Calculated properties

- Hf5CN4 (I4/m), (110) surface, 20.4 Å film: r²SCAN density of electronic states g(E) within roughly 0.2 eV on either side of the Fermi level 0.281 states/eV per atom